DFT results

The (100) surface of Zr4CAs4 (I4/mmm) (9.3 Å film) was studied in PBEsol, where its electron affinity χ equals 4.2 eV.
Within PBE0, a (010) slab of In3Ga2P3As2 (Imm2) (thickness t = 4.0 Å) is found to have an electron affinity χ of 3.0 eV.
Within PBE, the (11-20) surface of LiAlS2 (P3m1) (7.5 Å film) is found to have an electron affinity χ of 3.6 eV.
A sheet of BN (P-6m2) (4 layers) was studied in rSCAN (remark: doubtful), where its electron affinity χ equals 1.2 eV. As measured, BN (cubic, F-43m) has an electron affinity of -0.3 eV.
A (100) slab of ordered Si0.5Ge0.5O2 (Cmmm) (thickness t = 6.1 Å) was studied in PBE0@PBE, where its electron affinity χ equals 4.5 eV.
The Sb_{Se} defect in a sheet of GeSe (in-plane biaxial strain ε = -1%, substitution fraction 1/16) was studied in PBE+D3(BJ) (remark: doubtful), where its electron affinity χ equals 4.3 eV.
Within HSE06@PBE, a two-dimensional crystal of ordered GaTe0.5Se0.5 (R3m) (3-layer stack) (remark: doubtful) is found to have an electron affinity χ of 3.6 eV.
A two-dimensional crystal of CdI2-type PtSe2 (2-layer stack) was studied in PBEsol, where its electron affinity χ equals 4.7 eV.
The (010) surface of Ta2O5 (Pmmn) (19.7 Å film) was studied in LDA, where its electron affinity χ equals 4.9 eV. In the lab, Ta2O5 (phase not stated) shows an electron affinity of 3.3 eV.
The (10-10) surface of 2H-SiC (P63mc) (16.0 Å film, hydrogen-capped) was studied in r2SCAN, where its electron affinity χ equals 2.2 eV.
Within PBEsol, a two-dimensional crystal of Si3H is found to have an electron affinity χ of 3.8 eV.
A two-dimensional crystal of ordered In0.5Ga0.5Se (P6_3mc) (layer number N = 1) was studied in HSE06@PBE (remark: doubtful), where its electron affinity χ equals 4.1 eV.
A (010) slab of CdP2 (Pna2_1) (thickness t = 11.0 Å) was studied in r2SCAN, where its electron affinity χ equals 3.8 eV.
A (101) slab of argutite (GeO2) (thickness t = 12.1 Å) was studied in r²SCAN+D3(BJ)-ATM, where its electron affinity χ equals 5.2 eV.
A (11-20) slab of HgMg3S2Se2 (P3m1) (thickness t = 4.1 Å) was studied in PBEsol, where its electron affinity χ equals 3.5 eV.
Within PBEsol, a (010) slab of γ-Y2Si2O7 (thickness t = 16.2 Å) is found to have an electron affinity χ of 2.3 eV.